Measurements on Fe (Im-3m) find a mean surface energy of 1.95 J/m². When the (111) surface plane of ferrite (Fe) (6.5-Å-thick slab) is calculated with MACE-MPA-0 (machine-learned potential), the γ_surf is 2.71 J/m^2.
When the (100) surface plane of monoclinic scandium aluminum nitride (Sc3Al2N5) [C2/m, #12] (13.3-Å-thick slab) is calculated with PBEsol, the γ_surf is 3.45 J/m^2.
When the (11-20) surface of w-BN [P63mc] (5.1 Å film) is calculated with PET-OMat-S (machine-learned potential), the γ_surf is 2.18 J/m^2.
When the (010) surface plane of orthorhombic rhenium cobalt phosphide (ReCoP) [Pnma, #62] (3.8-Å-thick slab) is calculated with LDA (remark: doubtful: it includes the strain energy of another functional's geometry), the γ_surf is 2.92 J/m^2.
We ran PET-MAD-S 1.6 (machine-learned potential) on the (110) surface plane of orthorhombic tungsten molybdenum silicide (WMoSi4) [Cmme, #67] (7.9-Å-thick slab) and found that its γ_surf is 2.52 J/m^2.
When cubic ScN(001) surface (9.0-Å-thick slab) is calculated with PET-OMat-S (machine-learned potential), the γ_surf is 1.16 J/m^2.
We ran PBEsol on rhombohedral CSi3(11-20) surface [R3m, #160] (9.9-Å-thick slab) and found that its γ_surf is 0.97 J/m^2.
We ran PET-OMat-S (machine-learned potential) on the (001) surface of monoclinic LaTaO4 [P21/c] (3.8 Å film) and found that its γ_surf is 0.65 J/m^2.
Experiment gives Au (fcc, Fm-3m) a mean surface energy of 1.4 J/m². We ran PBE on Au(111) surface (9.6-Å-thick slab) and found that its γ_surf is 0.74 J/m^2.
When the (10-10) surface plane of aluminum nitride (AlN) (13.5-Å-thick slab) is calculated with RPBE (remark: doubtful: it includes the strain energy of another functional's geometry), the γ_surf is 2.03 J/m^2.
When the (100) surface of LiSiNO [Pca21] (5.2 Å film) is calculated with PET-OMat-S+D3(BJ) (machine-learned potential), the γ_surf is 1.75 J/m^2.
We ran LDA on the (101) surface plane of tetragonal thallium selenide (TlSe) [I4/mcm, #140] (7.8-Å-thick slab) and found that its γ_surf is 0.50 J/m^2.
When orthorhombic SnGeSe2(110) surface [Cmc21, #36] (4.2-Å-thick slab) is calculated with PET-OMat-S (machine-learned potential), the γ_surf is 0.13 J/m^2.
When corundum V2O3(0001) surface [R-3c, #167] (4.7-Å-thick slab) is calculated with PBEsol, the γ_surf is 1.84 J/m^2.
When hexagonal Co-Fe compound CoFe(11-20) surface [P-6m2, #187] (3.7-Å-thick slab) is calculated with MEAM (force field) (remark: not the ground state), the γ_surf is 2.35 J/m^2.
When the (010) surface plane of orthorhombic indium sulfide (InS) [Pnnm, #58] (16.0-Å-thick slab) is calculated with r2SCAN (remark: doubtful: it includes the strain energy of another functional's geometry), the γ_surf is 0.98 J/m^2.
We ran r²SCAN+rVV10 on the (100) surface plane of orthorhombic palladium tin germanide (Pd2SnGe) [Pmn21, #31] (3.6-Å-thick slab) (remark: doubtful: it includes the strain energy of another functional's geometry) and found that its γ_surf is 1.21 J/m^2.
When the (0001) surface of SnO2 [P3121] (10.4 Å film) is calculated with r2SCAN (remark: doubtful: it includes the strain energy of another functional's geometry), the γ_surf is 0.70 J/m^2.
When the (11-20) surface of GaAlPSb [P3m1] (4.1 Å film) is calculated with LDA (remark: doubtful: it includes the strain energy of another functional's geometry), the γ_surf is 0.54 J/m^2.
We ran r2SCAN on chalcopyrite CdGeAs2(110) surface [I-42d, #122] (8.4-Å-thick slab) and found that its γ_surf is 0.57 J/m^2.
We ran MEAM (force field) on monoclinic Co-Cu compound CoCu(100) surface [C2/m, #12] (8.2-Å-thick slab) and found that its γ_surf is 1.40 J/m^2.
When the (11-20) surface of In2GaAlP4 [P3m1] (10.1 Å film) is calculated with LDA (remark: doubtful: it includes the strain energy of another functional's geometry), the γ_surf is 0.78 J/m^2.
We ran PBEsol on the (100) surface plane of orthorhombic titanium niobium oxide (TiNbO4) [Cmmm, #65] (6.6-Å-thick slab) and found that its γ_surf is 0.64 J/m^2.
When tetragonal CsO2(100) surface [I4/mmm, #139] (8.9-Å-thick slab) is calculated with PBE, the γ_surf is 0.18 J/m^2.